Computed values

We ran PET-MAD-S 1.6 (machine-learned potential) on tetragonal LaPdZnGe2 (lanthanum palladium zinc germanide) (space group #119) (-1% biaxial strain parallel to (110)) and found that its lowest Γ-point phonon frequency excluding acoustic modes (imaginary reported as negative) is 28.29 cm-1.
When monoclinic Y2C3N6 (space group #12) (+2.4% biaxial strain parallel to (001)) is calculated with PBEsol, the mean atomic volume is 13.0 Å³ per atom.
We ran mBEEF on orthorhombic HfRuN2 (hafnium ruthenium nitride) (space group #51) and found that its D(E) averaged from about 0.2 eV below to about 0.2 eV above EF is 0.387 states/eV per atom.
When cubic SrAlO3 (strontium aluminum oxide) (space group #221) is calculated with PBEsol (remark: without LO-TO splitting), the highest phonon wavenumber at q = 0 (without LO–TO splitting) is 634 cm-1.